{"formula": "α-silicon nitride", "case": "S-for-N substitution (SN) (site 3 of 4), substitution level 1/16", "xc": "DFT-PBE", "total spin moment per cell [μB]": 1, "maximum local spin moment [μB]": 0.176}
{"formula": "Bi2GeO5", "sg": "Cmc2_1, #36", "case": "neutral interstitial F atom (F_{i}), calculated in a cell of 32 atoms", "xc": "DFT-PBEsol", "total spin moment per cell [μB]": 1, "maximum local spin moment [μB]": 0.136}
{"formula": "In2GaAl3N6", "sg": "Cm", "case": "neutral N vacancy (site 3 of 6), 36-atom cell", "xc": "DFT-PBE", "remark": "doubtful", "total spin moment per cell [μB]": 0.337, "maximum local spin moment [μB]": 0.078}
{"formula": "alpha-LiFeO2-type lithium indium oxide", "case": "Ti-for-In substitution (TiIn), doped with 25% titanium", "xc": "RPBE+U", "total spin moment per cell [μB]": 1, "maximum local spin moment [μB]": 0.921}
{"formula": "ordered W0.5Mo0.5O3", "sg": "P4mm, #99", "case": "N-for-O substitution (NO) (next to 1 W), doped with 16.7% nitrogen", "xc": "SCAN", "total spin moment per cell [μB]": 1, "maximum local spin moment [μB]": 0.501}
{"formula": "ScIn2AlO6", "sg": "R3, #146", "case": "neutral In vacancy (VIn) (site 2 of 2), calculated in a cell of 40 atoms", "xc": "optB88-vdW", "total spin moment per cell [μB]": 3, "maximum local spin moment [μB]": 0.452}
{"formula": "wolframite-type manganese molybdate", "case": "Cr-for-Mo substitution (CrMo), substitution level 1/4", "xc": "PBEsol+U", "total spin moment per cell [μB]": 1.995, "maximum local spin moment [μB]": 3.440}
{"formula": "ordered Ga0.5Al0.5P", "sg": "P3m1, #156", "case": "neutral Ga vacancy (VGa), calculated in a cell of 36 atoms", "xc": "DFT-PBE", "remark": "doubtful: the moment doesn't fit the electron count, so bands are partly filled on this k-mesh", "total spin moment per cell [μB]": 1.5, "maximum local spin moment [μB]": 0.264}
{"formula": "FeOCl (ferric oxychloride)", "sg": "P2/c, #13", "case": "Sn-for-Fe substitution (SnFe), substitution level 1/12", "xc": "DFT (r2SCAN)", "total spin moment per cell [μB]": 4.001, "maximum local spin moment [μB]": 3.959}
{"formula": "ordered Mg0.5Cd0.5F2", "sg": "P4/mmm, #123", "case": "neutral Mg vacancy (VMg), calculated in a cell of 24 atoms", "xc": "revPBE", "total spin moment per cell [μB]": 1.974, "maximum local spin moment [μB]": 0.129}
{"formula": "2H-CuAlO2", "sg": "P63/mmc", "case": "neutral Cu-on-Al antisite, 32-atom cell", "xc": "AM05", "remark": "doubtful: the moment doesn't fit the electron count, so bands are partly filled on this k-mesh", "total spin moment per cell [μB]": 1.519, "maximum local spin moment [μB]": 0.679}
{"formula": "6H-zinc sulphide", "case": "neutral Zn vacancy (VZn) (site 3 of 3), calculated in a cell of 36 atoms", "xc": "PBE+D4", "remark": "doubtful", "total spin moment per cell [μB]": 0.124, "maximum local spin moment [μB]": 0.037}
{"formula": "WTe2 (tungsten telluride)", "case": "neutral W vacancy (VW) in a sheet, calculated in a cell of 36 atoms", "xc": "DFT (LDA)", "remark": "doubtful", "total spin moment per cell [μB]": 2}
{"formula": "ScIn2AlN4", "sg": "P-42m", "case": "Hg substituting for Al, 1 in 4", "xc": "DFT (LDA)", "total spin moment per cell [μB]": 0.929, "maximum local spin moment [μB]": 0.152}
{"formula": "K2Sb2ZrS6", "sg": "P-3, #147", "case": "neutral Sb vacancy (VSb), calculated in a cell of 33 atoms", "xc": "DFT-PBE", "remark": "doubtful", "total spin moment per cell [μB]": 0.019, "maximum local spin moment [μB]": 0.001}
{"formula": "NaSi2N3", "sg": "Cm, #8", "case": "neutral Na vacancy (VNa), calculated in a cell of 36 atoms", "xc": "DFT (LDA)", "remark": "doubtful", "total spin moment per cell [μB]": 0.149, "maximum local spin moment [μB]": 0.032}
{"formula": "K2MoO4 (dipotassium molybdate)", "sg": "P-1, #2", "case": "Sr-for-K substitution (SrK) (site 2 of 2), substitution level 1/8", "xc": "vdW-DF-C09", "total spin moment per cell [μB]": 0.982, "maximum local spin moment [μB]": 0.553}
{"formula": "ordered Sc0.5In0.5N", "sg": "P3m1, #156", "case": "C-for-N substitution (CN) (next to 3 In and 1 Sc), +3.6% (0001) epitaxial strain, dopant fraction 1/18", "xc": "DFT (LDA)", "total spin moment per cell [μB]": 1, "maximum local spin moment [μB]": 0.582}
{"formula": "WMoS4", "sg": "P-6m2", "case": "Bi substituting for Mo, 1 in 4", "xc": "PBE+D3(BJ)", "remark": "doubtful", "total spin moment per cell [μB]": 0.080, "maximum local spin moment [μB]": 0.018}
{"formula": "Bi3AlO6", "sg": "R3, #146", "case": "Ge-for-Bi substitution (GeBi) (site 3 of 3), substitution level 1/9", "xc": "revPBE", "total spin moment per cell [μB]": 1, "maximum local spin moment [μB]": 0.349}
{"formula": "Ta2O5 (tantala)", "sg": "Cmmm, #65", "case": "P-for-O substitution (PO) (site 1 of 3), doped with 20% phosphorus", "xc": "DFT-PBE", "total spin moment per cell [μB]": 0.918, "maximum local spin moment [μB]": 0.390}
{"formula": "hexagonal cadmium sulphide", "case": "neutral interstitial Cd (Cd_{i}), calculated in a cell of 36 atoms", "xc": "DFT-PBEsol", "remark": "doubtful", "total spin moment per cell [μB]": 0.248, "maximum local spin moment [μB]": 0.056}
{"formula": "Cs2PtCl3F3", "sg": "Fmm2", "case": "neutral Cl-on-Pt antisite, 36-atom cell", "xc": "DFT (r2SCAN)", "total spin moment per cell [μB]": 1}
{"formula": "B1 indium(III) nitride", "case": "Si-for-N substitution (SiN), substitution level 1/16", "xc": "DFT (r2SCAN)", "remark": "doubtful", "total spin moment per cell [μB]": 0.931}